{"compound": "NbHf2Te3SSe2", "space_group": "Cm", "method": "optPBE-vdW", "average volume per atom [A^3/atom]": 27.6}
{"compound": "intermetallic HfRhGa", "space_group": "Pnma", "method": "DFT-PBEsol", "mean density of states in a window of roughly ±0.4 eV centred on E_F [states/eV per atom]": 0.526, "Hill shear modulus [GPa]": 51.13, "E_VRH [GPa]": 139.2, "Voigt-Reuss-Hill Poisson ratio ν_VRH": 0.361, "polycrystalline longitudinal sound velocity [km s⁻¹]": 4.445, "polycrystalline transverse sound velocity [km s⁻¹]": 2.071}
{"compound": "Mg8Ag6AlGa", "space_group": "I4/mmm", "method": "r²SCAN+SOC", "mean density of states in a window of roughly ±0.4 eV centred on E_F [states/eV per atom]": 0.282}
{"compound": "ordered Zr0.2Ti0.8N", "space_group": "I4/mmm", "method": "DFT-PBEsol", "average volume per atom [A^3/atom]": 9.9}
{"compound": "intermetallic W5Mn3", "space_group": "I4/mmm", "method": "DFT-HSE06", "calculated E_g [eV]": 0.00}
{"compound": "Hf2Nb2C3 (hafnium niobium carbide)", "space_group": "C2/m", "method": "PET-MAD-S 1.6 (machine-learned potential)", "Hill shear modulus [GPa]": 134.0, "E_VRH [GPa]": 326.9, "Voigt-Reuss-Hill Poisson ratio ν_VRH": 0.220, "polycrystalline longitudinal sound velocity [km s⁻¹]": 6.021, "polycrystalline transverse sound velocity [km s⁻¹]": 3.609, "Debye temperature from elastic constants [K]": 501.2}
{"compound": "Cr3Pt", "space_group": "Pm-3m", "method": "SevenNet-l3i5 (machine-learned potential)", "min. optical phonon freq. at Γ (imag. as negative) [cm⁻¹]": -65.57}
{"compound": "Hg2ZnSb2 (mercury zinc antimonide)", "space_group": "P3m1", "system": "-0.5% isotropic strain within the (0001) plane", "method": "DFT-PBEsol", "calculated E_g [eV]": 0.00}
{"compound": "Pd2S", "space_group": "P63/mmc", "method": "DFT-HSE06", "mean density of states in a window of roughly ±0.2 eV centred on E_F [states/eV per atom]": 0.416}
{"compound": "Rb2GeH5F", "space_group": "I4mm", "method": "PET-MAD-S 1.6 (machine-learned potential)", "elastic stiffness coefficient c44 [GPa]": 8.08, "Voigt-Reuss-Hill Poisson ratio ν_VRH": 0.287, "polycrystalline longitudinal sound velocity [km s⁻¹]": 3.020, "polycrystalline transverse sound velocity [km s⁻¹]": 1.651, "Debye temperature from elastic constants [K]": 216.4}
{"compound": "Fe4Pt", "space_group": "I4/m", "system": "spins parallel", "method": "DFT-PBEsol", "average volume per atom [A^3/atom]": 12.1}
{"compound": "Hg3Mn4S3Te4", "space_group": "R3m", "method": "PET-OMat-S (machine-learned potential)", "Hill shear modulus [GPa]": 12.18, "E_VRH [GPa]": 33.08, "elastic stiffness coefficient c11 [GPa]": 56.50, "elastic stiffness coefficient c12 [GPa]": 28.60, "elastic stiffness coefficient c13 [GPa]": 28.98, "elastic stiffness coefficient c33 [GPa]": 65.71}
{"compound": "Ag3TlHfS4", "space_group": "P-43m", "method": "DFT-HSE06", "average volume per atom [A^3/atom]": 27.8}
{"compound": "Y2RePt3Si4 (yttrium rhenium platinum silicide)", "space_group": "P-4m2", "system": "+4.5% isotropic strain within the (001) plane", "method": "HISS", "mean density of states in a window of roughly ±0.2 eV centred on E_F [states/eV per atom]": 0.291, "strain-induced change in total energy [meV/atom]": 57.57, "mean in-plane normal stress in the tension-positive convention [GPa]": 11.75}
{"compound": "RePtSe2Te2", "space_group": "P-3m1", "method": "rVV10", "average volume per atom [A^3/atom]": 24.2}
{"compound": "intermetallic Co3Pd2Ni", "space_group": "Imma", "method": "EAM (force field)", "remark": "doubtful: it relaxed to a cell whose proportions differ from the given one's by over 8%", "min. optical phonon freq. at Γ (imag. as negative) [cm⁻¹]": 94.20}
{"compound": "Al2CuInO5", "space_group": "P3m1", "method": "rev-vdW-DF2", "ΔH_f [eV atom⁻¹]": -2.00}
{"compound": "intermetallic CoPt2Cu2", "space_group": "P-3m1", "method": "v2-sregTM", "mean density of states in a window of roughly ±0.2 eV centred on E_F [states/eV per atom]": 0.686, "DOS spin polarization near E_F [%]": -46.45, "maximum local spin moment [Bohr magnetons]": 1.906}
{"compound": "intermetallic Ti6IrBi", "space_group": "Pm-3", "method": "r²SCAN+SOC", "ΔH_f [eV atom⁻¹]": -0.37}
{"compound": "intermetallic Sc2Rh4ZnAl", "space_group": "P4/mmm", "method": "DFT-PBEsol", "bulk modulus B_0 [GPa]": 177}
{"compound": "Zr4NbC4 (zirconium niobium carbide)", "space_group": "I4/m", "method": "DFT-PBEsol", "elastic stiffness coefficient c33 [GPa]": 404.0, "elastic stiffness coefficient c44 [GPa]": 111.6, "Voigt-Reuss-Hill Poisson ratio ν_VRH": 0.230, "polycrystalline longitudinal sound velocity [km s⁻¹]": 7.509, "polycrystalline transverse sound velocity [km s⁻¹]": 4.445, "Debye temperature from elastic constants [K]": 612.3}
{"compound": "CaZrNb2O8 (calcium zirconium niobium oxide)", "space_group": "I-4m2", "method": "DFT-PBEsol", "average volume per atom [A^3/atom]": 13.7}
{"compound": "GeSb6S10", "space_group": "R-3m", "system": "+3% isotropic strain within the (0001) plane", "method": "r²SCAN+rVV10", "unit-cell edge length a [Å]": 3.993, "lattice parameter c [Å]": 90.28, "crystal density [g/cc]": 4.490, "average nearest-neighbor distance [Å]": 2.721, "minimum first-shell coordination distance d_min of Ge [Å]": 2.742, "distance from Ge to its farthest first-shell neighbor [Å]": 2.742}
{"compound": "CdAsP", "space_group": "C2", "method": "DFT-HSE06", "mean density of states in a window of roughly ±0.2 eV centred on E_F [states/eV per atom]": 0.234}
{"compound": "intermetallic Ta5Cr3", "space_group": "P4/mmm", "method": "PET-OMat-S (machine-learned potential)", "bulk modulus B_0 [GPa]": 207}
{"compound": "Cs2Tl2NiPdSe4", "space_group": "Pmm2", "method": "PET-OMat-S (machine-learned potential)", "average volume per atom [A^3/atom]": 31.3}
{"compound": "selenium disulfide", "space_group": "P63/mmc", "method": "PET-OMat-S (machine-learned potential)", "remark": "doubtful: it includes the strain energy of another functional's geometry", "E − E(R-3m) [meV/atom]": 293.2}
{"compound": "A15 V3Pd", "space_group": "Pm-3n", "method": "r²SCAN+rVV10", "calculated E_g [eV]": 0.00, "measured": "band gap 0 eV (A15, a metal, no gap)"}
{"compound": "intermetallic Ru2Ir9Co", "space_group": "P4/mmm", "method": "PBEsol+SOC", "mean density of states in a window of roughly ±0.4 eV centred on E_F [states/eV per atom]": 1.045, "maximum local spin moment [Bohr magnetons]": 0.737, "maximum magnitude of the site-projected orbital moment [Bohr magnetons]": 0.033}
{"compound": "ZrGa6", "space_group": "Fm-3m", "method": "DFT-r2SCAN", "ΔH_f [eV atom⁻¹]": -0.22}
{"compound": "ordered Sn0.25Ge0.125Si0.625", "space_group": "P1", "method": "HSE12", "remark": "doubtful: it includes the strain energy of another functional's geometry", "energy relative to the Amm2 ordering [meV/atom]": 5.888}
{"compound": "Zn2AlNS2", "space_group": "Cmc21", "method": "TASK", "calculated minimum vertical band gap [eV]": 4.076}